anatase TiO₂ co-doped with 1 Gd and 1 Ta on Ti sites per 16 formula units, relaxed to zero stress, lowest-energy configuration sampled, SG P1, axes as in ideal anatase, a ≤ b by r²SCAN+rVV10 (remark: not checked against measurements; the cell is polar, so this may be a frozen ferroelectric's response; includes local shifts around the defects) => polarization estimated from nominal ionic charges 3.0 μC cm⁻²
perovskite SrZrO₃:Ta,N (1 Ta_Zr + 1 N_O per 8 f.u.), most favorable arrangement found, cell and ions relaxed, space group P1, referred to pseudo-cubic axes a ≤ b ≤ c by DFT (LDA) (remark: not checked against measurements; the cell is polar, so this may be a frozen ferroelectric's response; includes local shifts around the defects) => polarization estimated from nominal ionic charges 3.4 μC cm⁻²
anatase TiO₂ co-doped with 1 Er on Ti and 1 F on O sites per 16 formula units, most stable configuration found, fully relaxed, Pm symmetry, ideal anatase axes, a ≤ b by DFT-PBEsol (remark: not checked against measurements; functionals disagree on whether it's polar; the cell is polar, so this may be a frozen ferroelectric's response; includes local shifts around the defects) => polarization estimated from nominal ionic charges 2.2 μC cm⁻²
perovskite CaTiO3 with 1 Zn for Ti and 2 La for Ca in 8 formula units, lowest arrangement found, stress-free, space group P1, pseudocubic axes a ≤ b ≤ c by r²SCAN+rVV10 (remark: not checked against measurements; the perovskite cell's tilts and polarity may come from its cation order; the cell is polar, so this may be a frozen ferroelectric's response; includes local shifts around the defects) => polarization estimated from nominal ionic charges 8.7 μC cm⁻²
rutile-structured TiO₂ with 2 lanthanum substituted for titanium and 1 missing oxygen atom per 16 formula units, lowest-energy configuration in the search, zero-stress geometry, symmetry P1, a ≤ b along the parent rutile axes by DFT (LDA) (remark: not checked against measurements; the rutile cell is partly reconstructed; the rutile cell can't hold a distortion that may lower it; the cell is polar, so this may be a frozen ferroelectric's response; undoped rutile TiO2 comes out much too soft; includes local shifts around the defects) => polarization estimated from nominal ionic charges 7.3 μC cm⁻²